DFT results

Formula & Space group & Case & Theory & Result \\
\hline
scandium trialuminide & Pm-3m, no. 221 & L1_2 structure, at 8 GPa hydrostatic pressure, uniaxial tension along [111], other stresses relaxed, stress and strain measured from the pressurized state & r2SCAN meta-GGA & d(Al–Al) (most elongated Al–Al bond, tensile strain ε = 12.5%) 3.045 Å; d(Al–Al) (most elongated Al–Al bond, tensile strain ε = 15%) 3.093 Å; d(Al–Al) (most elongated Al–Al bond, tensile strain ε = 17.5%) 3.140 Å; d(Al–Al) (most elongated Al–Al bond, tensile strain ε = 20%) 3.189 Å; d(Al–Al) (most elongated Al–Al bond, tensile strain ε = 22.5%) 3.238 Å; d(Al–Al) (most elongated Al–Al bond, tensile strain ε = 25%) 3.287 Å \\
Ti2AlC & P63/mmc, no. 194 & MAX structure, stretched along [2-1-10] with every other stress component held at zero & r2SCAN meta-GGA & d(Al–Al) (most elongated Al–Al bond, tensile strain ε = 12.5%) 3.436 Å; d(Al–Al) (most elongated Al–Al bond, tensile strain ε = 15%) 3.513 Å; d(Al–Al) (most elongated Al–Al bond, tensile strain ε = 17.5%) 3.589 Å; d(Al–Al) (most elongated Al–Al bond, tensile strain ε = 20%) 3.666 Å; d(Al–Al) (most elongated Al–Al bond, tensile strain ε = 21.2%) 3.704 Å; d(Al–Al) (most elongated Al–Al bond, tensile strain ε = 22.5%) 3.742 Å \\
platinum dialuminide & Fm-3m, no. 225 & fluorite phase, compressive loading parallel to [100], uniaxial stress condition & r2SCAN meta-GGA & interatomic distance of the Al-Al neighbours stretched most by the load at 0% strain in compression 2.949 Å; interatomic distance of the Al-Al neighbours stretched most by the load at 0.8% strain in compression 2.959 Å; interatomic distance of the Al-Al neighbours stretched most by the load at 2% strain in compression 2.972 Å; interatomic distance of the Al-Al neighbours stretched most by the load at 4% strain in compression 2.995 Å; interatomic distance of the Al-Al neighbours stretched most by the load at 6% strain in compression 3.017 Å; interatomic distance of the Al-Al neighbours stretched most by the load at 8% strain in compression 3.038 Å \\